[MACE-MPA-0 (machine-learned potential)] ZrTiH4 (C2/m, #12), (001) biaxial strain, ε∥ = -3%, ε⊥ = 0 (remark: doubtful): total energy per atom referenced to zero strain = 15.78 meV/atom, mean in-plane stress (negative in compression) = -10.85 GPa
[DFT-LDA] MgZnO2 (P-4m2), -1.2% biaxial strain in the (100) plane: total energy per atom referenced to zero strain = 2.403 meV/atom, mean in-plane stress (negative in compression) = -2.691 GPa
[DFT-LDA] Fe2CoNi (Pmmm, #47), ε_biax = -2% in the (001) plane (remark: doubtful): total energy per atom referenced to zero strain = 14.58 meV/atom
[PET-MAD-S 1.6 (machine-learned potential)] In6P5As (C222, #21), ε_biax = -0.8% in the (001) plane: total energy per atom referenced to zero strain = 0.835 meV/atom, mean in-plane stress (negative in compression) = -0.639 GPa
[SCAN] cubic Rb3Bi, +0.75% strain applied along the [111] axis: total energy per atom referenced to zero strain = 0.193 meV/atom, uniaxial normal stress (compression negative) = 0.191 GPa
[r2SCAN+D3(BJ)] In6Ga2Te3Se5 (Pm, #6), ε_biax = +1% in the (001) plane: total energy per atom referenced to zero strain = 1.461 meV/atom, mean in-plane stress (negative in compression) = 0.778 GPa
[SevenNet-0 (machine-learned potential)] NiSi (nickel monosilicide) (Pmmn, #59), ε_biax = +2.4% in the (010) plane (remark: doubtful: it relaxed to a cell whose proportions differ from the given one's by over 8%): total energy per atom referenced to zero strain = 4.457 meV/atom, mean in-plane stress (negative in compression) = 2.489 GPa
[PET-MAD-S 1.6 (machine-learned potential)] tetragonal lead titanate (P4mm, #99), ε_biax = -1.6% in the (001) plane: total energy per atom referenced to zero strain = 2.234 meV/atom, mean in-plane stress (negative in compression) = -1.712 GPa
[Stillinger-Weber (force field)] Mo2SeTe3, sheet, +1% uniaxial strain along a shortest lattice vector: total energy per atom referenced to zero strain = 0.917 meV/atom, in-plane uniaxial stress (+ tensile, − compressive) = 0.825 N/m
[DFT-LDA] ferroelectric lithium niobate, ε_biax = -1.5% in the (10-10) plane: total energy per atom referenced to zero strain = 3.963 meV/atom, mean in-plane stress (negative in compression) = -4.220 GPa
[PBE+D3] 4H-SiC (P63mc), +2.4% uniaxial strain along [1-100], other dimensions held: total energy per atom referenced to zero strain = 9.129 meV/atom, uniaxial normal stress (compression negative) = 11.54 GPa
[DFT (PBEsol)] MgZn2Te3 (P3m1, #156), ε_biax = -1.6% in the (11-20) plane: total energy per atom referenced to zero strain = 3.854 meV/atom, mean in-plane stress (negative in compression) = -1.225 GPa
[SevenNet-0 (machine-learned potential)] SnHf3O8 (P3m1, #156), (0001) biaxial strain, ε∥ = +1.6%, ε⊥ = 0: total energy per atom referenced to zero strain = 8.066 meV/atom, mean in-plane stress (negative in compression) = 2.552 GPa
[PET-OMAD-S+D3(BJ) (machine-learned potential)] Mg3ZnO4 (C2/m, #12), shear strain of +4.5% between the [100] and [010] directions: total energy per atom referenced to zero strain = 5.942 meV/atom, stress in shear = 4.599 GPa
[DFT (PBE)] InCu7O4 (P2/m, #10), ε_biax = +3% in the (100) plane: total energy per atom referenced to zero strain = 4.023 meV/atom, mean in-plane stress (negative in compression) = 1.508 GPa
[GFN1-xTB (tight binding)] CuPt-ordered GaAlAs2, -1.5% strain applied along the [0001] axis: total energy per atom referenced to zero strain = 1.502 meV/atom, uniaxial normal stress (compression negative) = -1.416 GPa
[PET-MAD-S 1.6+D3(BJ) (machine-learned potential)] TiSi2O6 (C2), -0.8% biaxial strain in the (001) plane: total energy per atom referenced to zero strain = 0.349 meV/atom, mean in-plane stress (negative in compression) = -0.506 GPa
[r2SCAN+rVV10] Hf2SSe3 (P3m1), -1% biaxial strain in the (0001) plane: total energy per atom referenced to zero strain = 2.595 meV/atom, mean in-plane stress (negative in compression) = -1.638 GPa
[DFT (PBE)] MgPb (P4/mmm), +1.2% biaxial strain in the (001) plane (remark: doubtful): total energy per atom referenced to zero strain = 1.963 meV/atom
[DFT (PBEsol)] FeTi2S4 (C2/m, #12), ε_biax = +3% in the (001) plane (remark: doubtful): total energy per atom referenced to zero strain = 19.08 meV/atom
[MACE-MPA-0+D3(BJ) (machine-learned potential)] CdSnGe2O7 (C2, #5), (001) biaxial strain, ε∥ = -2.4%, ε⊥ = 0: total energy per atom referenced to zero strain = 13.28 meV/atom, mean in-plane stress (negative in compression) = -7.081 GPa
[DFT (PBEsol)] LiBiTi2O6 (R3, #146), ε_biax = -2% in the (0001) plane: total energy per atom referenced to zero strain = 7.864 meV/atom, mean in-plane stress (negative in compression) = -5.689 GPa
[SevenNet-0 (machine-learned potential)] LaYAl2O6 (I-42m), -0.8% uniaxial strain along [100]: total energy per atom referenced to zero strain = 0.531 meV/atom, uniaxial normal stress (compression negative) = -1.992 GPa
[PET-MAD-S 1.6 (machine-learned potential)] HfZr2TiN4 (Imm2), +1.5% biaxial strain in the (001) plane, other dimensions held: total energy per atom referenced to zero strain = 9.558 meV/atom, mean in-plane stress (negative in compression) = 8.771 GPa